Computed values

* K4NaAuP2 [#194]: r²SCAN+rVV10 field gradient Vzz (Na) 0.81 ×10²¹ V/m², field gradient's asymmetry (Na) 0.00, quadrupole coupling size (Na) 2.02 MHz, highest NQR line (Na) 1.01 MHz, field gradient Vzz (P) 2.43 ×10²¹ V/m², field gradient's asymmetry (P) 0.00